First-principles data

According to DFT-PBEsol, In$_4$Bi$_3$Sb (P$\bar{4}$3m) has a mixing energy relative to InSb and InBi in the F$\bar{4}$3m structure of 3.440 meV per atom. At the GW (G0W0 from PBE) level, InAlS$_2$Se (Cmc2$_1$) shows a calculated lowest direct bandgap of 2.906 eV. According to r2SCAN+D4, the ordered Sr$_{0.8}$Ca$_{0.2}$Te (110) surface (I4/mmm) (d$_{slab}$ = 9.8 Å) (remark: doubtful: it includes the strain energy of another functional's geometry) has a surface energy γ of 0.39 J/m². At the DFT-HSE06 level, Al$_3$P$_2$Sb (Imm2) shows a calculated lowest direct bandgap of 1.309 eV. At the HISS level, the Sr$_2$CuP$_2$O$_8$ (001) surface (C2/m) (d$_{slab}$ = 18.8 Å) (remark: not the ground state) shows an IP of 7.82 eV. According to DFT-HSE06, V$_\text{Pd}$ (q = 0) (site 1 of 7) in Pt$_2$Pd$_{13}$ (P$\bar{1}$) (30-atom cell, Pd-rich growth conditions) (remark: doubtful: it includes the strain energy of another functional's geometry) has a formation enthalpy of 1.21 eV. At the MACE-MPA-0 (machine-learned potential) level, Cu$_3$Sn$_2$Bi (P6$_3$/mmc) shows a formation energy of 0.03 eV atom⁻¹. At the PBEsol+DMFT level, the (11-20) surface of Ru5Co2 (R-3m) (4.0 Å film) shows a largest long-lived d-shell local moment in the paramagnetic state of 1.133 μB, a max. d-shell μ$_{inst}$ of 1.744 μB and a mass enhancement m*/m of 2.140. At the HSE12s+SOC level, the (101) surface of CaY2Au3 (P4/mmm) (10.1 Å film) shows a density of states within about 0.2 eV of the Fermi energy of 0.641 states/eV per atom. At the PET-OMat-S (machine-learned potential) level, Li$_\text{Al}$ (6-fold site) in delta-Al$_3$Ni$_2$ (substitution level 1/18) shows a substitution energy of 1.27 eV. At the DFT-PBEsol level, Ba$_2$NiPtO$_6$ (P3m1) shows a mixing energy relative to BaNiO$_3$ and BaPtO$_3$ in the P63mc structure of 5.464 meV per atom. At the DFT-PBEsol level, the Ir$_2$Ni (110) surface (I4/mmm) (d$_{slab}$ = 9.5 Å) shows a surface energy γ of 3.06 J/m².